Computed values

gas-phase dissociative electron attachment e⁻ + SiF3(OiPr) → SiF2(OiPr) + F⁻
functional: PBE0-D3(BJ)//ωB97X-D3(BJ)
remark: not checked against measurements
thermodynamic threshold energy at 0 K: 3.55 eV

gas-phase dissociative electron attachment e⁻ + MgEtCl → MgEt + Cl⁻
functional: B2GP-PLYP-D3(BJ)//ωB97X-D3(BJ)
remark: not checked against measurements
thermodynamic threshold energy at 0 K: 1.30 eV

the gas-phase dissociative electron attachment e⁻ + SiMe3(OH) → SiMe2(OH) + CH3⁻
functional: r²SCAN-D4//ωB97X-D3(BJ)
remark: not checked against measurements
thermodynamic threshold energy at 0 K: 3.78 eV

the gas-phase ion-pair formation e⁻ + GaF3(py) → GaF3⁻ + pyridine⁺ + e⁻, py: pyridine
functional: B2GP-PLYP-D3(BJ)//ωB97X-D3(BJ)
remark: not checked against measurements
thermodynamic threshold energy at 0 K: 9.12 eV

electron-induced dipolar dissociation of gaseous GeCl2(NH2) into Cl⁻ and GeCl(NH2)⁺
functional: CCSD(T)//ωB97X-D3(BJ)
remark: not checked against measurements
thermodynamic threshold energy at 0 K: 7.89 eV

formation of the MoCl5⁺/OH⁻ ion pair in electron collisions with free MoCl5(OH) molecules
functional: B2GP-PLYP-D3(BJ)//ωB97X-D3(BJ)
remark: not checked against measurements
thermodynamic threshold energy at 0 K: 9.32 eV

the gas-phase dissociative ionization e⁻ + ClOF → ClF + O⁺ + 2 e⁻
functional: B2GP-PLYP-D3(BJ)//ωB97X-D3(BJ)
remark: not checked against measurements
thermodynamic threshold energy at 0 K: 15.26 eV

the gas-phase dissociative electron attachment e⁻ + NbO(NH2)2 → Nb(NH2)2 + O⁻
functional: CCSD(T)//ωB97X-D3(BJ)
remark: not checked against measurements; some of this molecule's thresholds have a large triples correction
thermodynamic threshold energy at 0 K: 6.59 eV

gas-phase dissociative electron attachment e⁻ + Mo(NtBu)2(NMe2) → Mo(NtBu)2⁻ + NMe2
functional: r²SCAN-D4//ωB97X-D3(BJ)
remark: not checked against measurements
thermodynamic threshold energy at 0 K: 2.24 eV

gas-phase ion-pair formation e⁻ + SiCl2(NEt2) → SiCl(NEt2)⁺ + Cl⁻ + e⁻
functional: B2GP-PLYP-D3(BJ)//ωB97X-D3(BJ)
remark: not checked against measurements
thermodynamic threshold energy at 0 K: 7.42 eV

reaction NbO(NH2)3(g) + e⁻ → NbO(NH2)2⁻(g) + NH2(g)
functional: CCSD(T)//ωB97X-D3(BJ)
remark: not checked against measurements; some of this molecule's thresholds have a large triples correction; a structure keeps a stray imaginary mode
thermodynamic threshold energy at 0 K: 3.27 eV

electron-induced dipolar dissociation of gaseous SnClBr2 into Cl⁻ and SnBr2⁺
functional: ωB97M-V//ωB97X-D3(BJ)
remark: not checked against measurements
thermodynamic threshold energy at 0 K: 7.85 eV

the gas-phase dissociative electron attachment e⁻ + HfCpBr → HfBr + Cp⁻
functional: r²SCAN-D4//ωB97X-D3(BJ)
remark: not checked against measurements; a ground state's spin is unsure
thermodynamic threshold energy at 0 K: 3.08 eV

gas-phase dissociative ionization e⁻ + SeH(NHMe) → Se(NHMe)⁺ + H + 2 e⁻
functional: CCSD(T)//ωB97X-D3(BJ)
remark: not checked against measurements
thermodynamic threshold energy at 0 K: 10.75 eV

gas-phase dissociative ionization e⁻ + PdCp(NH2) → PdCp⁺ + NH2 + 2 e⁻
functional: B2GP-PLYP-D3(BJ)//ωB97X-D3(BJ)
remark: not checked against measurements
thermodynamic threshold energy at 0 K: 9.21 eV

gas-phase dissociative ionization e⁻ + AlH2(NEtMe2) → AlH(NEtMe2)⁺ + H + 2 e⁻
functional: CCSD(T)//ωB97X-D3(BJ)
remark: not checked against measurements
thermodynamic threshold energy at 0 K: 8.64 eV